Computed values

Crystal	Symmetry	Theory	Theoretical lowest direct G₀W₀ quasiparticle gap including SOC [eV]	Theoretical difference between the direct and fundamental band gaps (G0W0+SOC) [eV]
Ca1 F4 Sn1	P4/mmm	G₀W₀@r2SCAN (with r2SCAN's spin-orbit coupling added)	6.53	0.68